r²SCAN+rVV10 shifted to the HSE06 gap predicts that RbCaErBr6 [P-31c, trigonal] has a zero-frequency electronic refractive index of 1.72, an electronic contribution to the dielectric constant of 2.95, a n at 589 nm of 1.75, a Δn (long-wavelength limit) of 0.008, a Δn at 589 nm of 0.008 and an Abbe value of 34.

r²SCAN+U+rVV10 shifted to the HSE06 gap predicts that Co(OH)Cl [P6_3mc, hexagonal] has a zero-frequency electronic refractive index of 1.86, an electronic contribution to the dielectric constant of 3.45, a n at 589 nm of 1.89, a Δn (long-wavelength limit) of 0.001, a Δn at 589 nm of 0.002 and an Abbe value of 39.

r²SCAN shifted to the HSE06 gap gives CsCO2N4 [P-1, triclinic] a zero-frequency electronic refractive index of 1.87, an electronic contribution to the dielectric constant of 3.49, a n at 589 nm of 2.00, a Δn (long-wavelength limit) of 0.706, a Δn at 589 nm of 0.883 and a threshold energy for direct absorption of 1 per micrometer of 2.69 eV.

r²SCAN+rVV10 shifted to the HSE06 gap gives SnN2F2 [Cm, monoclinic] a zero-frequency electronic refractive index of 1.63, an electronic contribution to the dielectric constant of 2.66, a n at 589 nm of 1.66, a Δn (long-wavelength limit) of 0.099, a Δn at 589 nm of 0.104 and an Abbe value of 25.

r²SCAN shifted to the HSE06 gap predicts that Ba6HfO8 [Fm-3m, cubic] has a zero-frequency electronic refractive index of 1.88, an electronic contribution to the dielectric constant of 3.53, a n at 589 nm of 1.92, an Abbe value of 31, a threshold energy for direct absorption of 1 per micrometer of 4.04 eV and a calculated excess of the optical onset over the energy gap of 0.23 eV.

r²SCAN+rVV10 shifted to the HSE06 gap predicts that Sr5P4 [Cmce, orthorhombic] has a zero-frequency electronic refractive index of 2.70, an electronic contribution to the dielectric constant of 7.27, a n at 589 nm of 3.15, a Δn (long-wavelength limit) of 0.035, a Δn at 589 nm of 0.132 and a threshold energy for direct absorption of 1 per micrometer of 1.96 eV.

r²SCAN shifted to the HSE06 gap predicts that RbLi2PbF5 [P4/mmm, tetragonal] has a zero-frequency electronic refractive index of 1.61, an electronic contribution to the dielectric constant of 2.58, a n at 589 nm of 1.63, a Δn (long-wavelength limit) of 0.002, a Δn at 589 nm of 0.000 and an Abbe value of 46.

r²SCAN shifted to the HSE06 gap gives CaLaO(BO3) [Pnma, orthorhombic] a zero-frequency electronic refractive index of 1.76, an electronic contribution to the dielectric constant of 3.10, a n at 589 nm of 1.78, a Δn (long-wavelength limit) of 0.020, a Δn at 589 nm of 0.021 and an Abbe value of 51.

r²SCAN shifted to the HSE06 gap with spin–orbit coupling predicts that Bi3AlS6 [Cmc2_1, orthorhombic] has a zero-frequency electronic refractive index of 3.40, an electronic contribution to the dielectric constant of 11.5, a n at 589 nm of 4.51, a Δn (long-wavelength limit) of 0.079, a Δn at 589 nm of 0.127 and a threshold energy for direct absorption of 1 per micrometer of 1.72 eV.

r²SCAN+rVV10 shifted to the HSE06 gap gives C4H8Cl3GaO [P2_1/m, monoclinic] a zero-frequency electronic refractive index of 1.62, an electronic contribution to the dielectric constant of 2.63, a n at 589 nm of 1.64, a Δn (long-wavelength limit) of 0.057, a Δn at 589 nm of 0.061 and an Abbe value of 55.

r²SCAN+rVV10 shifted to the HSE06 gap gives Cs2MgCl4 [Pnma, orthorhombic] a zero-frequency electronic refractive index of 1.61, an electronic contribution to the dielectric constant of 2.59, a n at 589 nm of 1.63, a Δn (long-wavelength limit) of 0.013, a Δn at 589 nm of 0.014 and an Abbe value of 51.

r²SCAN+rVV10 shifted to the HSE06 gap gives LiAlP2Se6 [C2, monoclinic] a zero-frequency electronic refractive index of 2.64, an electronic contribution to the dielectric constant of 6.96, a n at 589 nm of 2.84, a Δn (long-wavelength limit) of 0.463, a Δn at 589 nm of 0.590 and an Abbe value of 10.

r²SCAN shifted to the HSE06 gap predicts that CaGa2O(BO3)2 [R32, rhombohedral] has a zero-frequency electronic refractive index of 1.58, an electronic contribution to the dielectric constant of 2.49, a n at 589 nm of 1.59, a Δn (long-wavelength limit) of 0.025, a Δn at 589 nm of 0.026 and an Abbe value of 60.

r²SCAN+U shifted to the HSE06 gap gives Na3FeB4O9 [P2_1/m, monoclinic] a zero-frequency electronic refractive index of 1.61, an electronic contribution to the dielectric constant of 2.60, a n at 589 nm of 1.63, a Δn (long-wavelength limit) of 0.050, a Δn at 589 nm of 0.053 and an Abbe value of 40.

r²SCAN shifted to the HSE06 gap gives K2MgPuO6 [Fm-3m, cubic] a zero-frequency electronic refractive index of 2.17, an electronic contribution to the dielectric constant of 4.73, a n at 589 nm of 2.36, a threshold energy for direct absorption of 1 per micrometer of 2.21 eV, a calculated excess of the optical onset over the energy gap of 0.00 eV and a threshold energy for direct absorption of 10 per micrometer of 3.24 eV.

r²SCAN+rVV10 shifted to the HSE06 gap predicts that OsO4 [C2/c, monoclinic] has a zero-frequency electronic refractive index of 2.12, an electronic contribution to the dielectric constant of 4.48, a n at 589 nm of 2.20, a Δn (long-wavelength limit) of 0.009, a Δn at 589 nm of 0.011 and an Abbe value of 20.

r²SCAN shifted to the HSE06 gap predicts that CaPbZn2F8 [I-4, tetragonal] has a zero-frequency electronic refractive index of 1.59, an electronic contribution to the dielectric constant of 2.52, a n at 589 nm of 1.60, a Δn (long-wavelength limit) of 0.005, a Δn at 589 nm of 0.006 and an Abbe value of 53.

r²SCAN+U shifted to the HSE06 gap predicts that SrNi2TeO6 [R3, rhombohedral] has a zero-frequency electronic refractive index of 1.97, an electronic contribution to the dielectric constant of 3.89, a n at 589 nm of 2.02, a Δn (long-wavelength limit) of 0.022, a Δn at 589 nm of 0.022 and an Abbe value of 29.

r²SCAN+rVV10 shifted to the HSE06 gap gives Y2Ag2Te3Se [Cm, monoclinic] a zero-frequency electronic refractive index of 3.01, an electronic contribution to the dielectric constant of 9.06, a n at 589 nm of 3.62, a Δn (long-wavelength limit) of 0.098, a Δn at 589 nm of 0.105 and a threshold energy for direct absorption of 1 per micrometer of 1.89 eV.

r²SCAN shifted to the HSE06 gap with spin–orbit coupling predicts that BaBi6O4(PO4)4 [P-1, triclinic] has a zero-frequency electronic refractive index of 2.05, an electronic contribution to the dielectric constant of 4.20, a n at 589 nm of 2.11, a Δn (long-wavelength limit) of 0.058, a Δn at 589 nm of 0.066 and an Abbe value of 25.

r²SCAN shifted to the HSE06 gap gives KLiPu2O4 [Cmcm, orthorhombic] a zero-frequency electronic refractive index of 2.13, an electronic contribution to the dielectric constant of 4.52, a n at 589 nm of 2.43, a Δn (long-wavelength limit) of 0.282, a Δn at 589 nm of 0.743 and a threshold energy for direct absorption of 1 per micrometer of 2.27 eV.

r²SCAN+rVV10 shifted to the HSE06 gap predicts that Cs3Er2NpS6 [C2/m, monoclinic] has a zero-frequency electronic refractive index of 2.23, an electronic contribution to the dielectric constant of 4.97, a n at 589 nm of 2.44, a Δn (long-wavelength limit) of 0.148, a Δn at 589 nm of 0.294 and a threshold energy for direct absorption of 1 per micrometer of 1.89 eV.

r²SCAN+rVV10 shifted to the HSE06 gap gives C5H6OS2 [Pna21] a zero-frequency electronic refractive index of 1.91, an electronic contribution to the dielectric constant of 3.66, a n at 589 nm of 1.99, a Δn (long-wavelength limit) of 0.326, a Δn at 589 nm of 0.396 and an Abbe value of 14.

r²SCAN+U+rVV10 shifted to the HSE06 gap gives NiCl2·4H2O [P2_1/c, monoclinic] a zero-frequency electronic refractive index of 1.64, an electronic contribution to the dielectric constant of 2.69, a n at 589 nm of 1.66, a Δn (long-wavelength limit) of 0.048, a Δn at 589 nm of 0.051 and an Abbe value of 54.